Crystal, Case, Functional, Remark, Result
MoO2(CH3)I + H → MoO2I + CH4 reaction with all species adsorbed on Mo(110), -, rev-vdW-DF2, this method puts whole depositions too far uphill; a bond is so stretched that an adsorbate may be little more than its pieces, ΔE_rxn (species adsorbed separately) 0.22 eV
polar orthorhombic (Pca21) ZrO2 with Sc on 6.25% of the cation sites and compensating vacancies on 1.56% of the O sites, "(001) film, +1% biaxial strain, one Zr30Sc2O63 SQS", r2SCAN+rVV10, -, "V per cation 34.37 Å^3; mean polar displacement of the anions from their fluorite sites 0.262 angstrom; σ_in-plane, mean (+ tensile, − compressive) 4.2 GPa"
the gas-phase dissociative ionization e⁻ + Sr(allyl)2 → Sr(allyl)⁺ + allyl + 2 e⁻, -, r2SCAN-D4//ωB97X-D3(BJ), not checked against measurements, thermochemical onset at 0 K 7.19 eV
polar orthorhombic (Pca21) HfO2 with V on 12.5% of the cation sites and compensating vacancies on 3.12% of the cation sites, "stress-free, one quasi-random Hf27V4O64 cell, uniform polarization reversal with the polar and spacer layers swapping roles", HSE06 on r2SCAN+rVV10 geometries, "not checked against measurements; may be too low, as this method's own top may lie elsewhere", switching barrier E_b 40.6 meV per formula unit